{"formula": "Hf-W-Zn compound Hf₂WZn", "sg": "P4/mmm", "xc": "r²SCAN", "resistivity times mean free path along worst axis [×10⁻¹⁶ Ω m²]": 17.5}
{"formula": "La6RuPd2", "sg": "P21/c", "xc": "r²SCAN", "resistivity times mean free path along worst axis [×10⁻¹⁶ Ω m²]": 40.1}
{"formula": "B2 N3 Rh2 Y3", "sg": "I4/mmm", "xc": "r²SCAN", "resistivity times mean free path along worst axis [×10⁻¹⁶ Ω m²]": 44.7}
{"formula": "VW6Mo5", "sg": "Immm", "xc": "r²SCAN", "resistivity times mean free path along worst axis [×10⁻¹⁶ Ω m²]": 10.6}
{"formula": "Hf-Zr-Zn compound Hf₃ZrZn₂", "sg": "P4/mmm", "xc": "r²SCAN", "resistivity times mean free path along worst axis [×10⁻¹⁶ Ω m²]": 42.6}
{"formula": "Zr-Mn compound ZrMn₂", "sg": "R3̄m", "xc": "r²SCAN", "resistivity times mean free path along worst axis [×10⁻¹⁶ Ω m²]": 15.0, "spin polarisation of current [%]": 41}
{"formula": "Ca-Ga-Al compound CaGa₆Al₂", "sg": "Immm", "xc": "r²SCAN", "resistivity times mean free path along worst axis [×10⁻¹⁶ Ω m²]": 21.3}
{"formula": "Ti4Al", "sg": "Imma", "xc": "r²SCAN", "resistivity times mean free path along worst axis [×10⁻¹⁶ Ω m²]": 121}
{"formula": "Ti-Pd-Sn compound TiPd₄Sn", "sg": "C2/m", "xc": "r²SCAN", "resistivity times mean free path along worst axis [×10⁻¹⁶ Ω m²]": 24.1}
{"formula": "Sc4Rh2CuZn", "sg": "R-3m", "xc": "r²SCAN", "resistivity times mean free path along worst axis [×10⁻¹⁶ Ω m²]": 10.7}
{"formula": "Mn₃Ni₄Ge₄ (manganese nickel germanide)", "sg": "Immm", "xc": "r²SCAN", "resistivity times mean free path along worst axis [×10⁻¹⁶ Ω m²]": 19.5, "spin polarisation of current [%]": 56}
{"formula": "Y-Co-Cu compound Y₃Co₇Cu₂", "sg": "R3̄m", "xc": "r²SCAN", "resistivity times mean free path along worst axis [×10⁻¹⁶ Ω m²]": 20.5, "spin polarisation of current [%]": 49}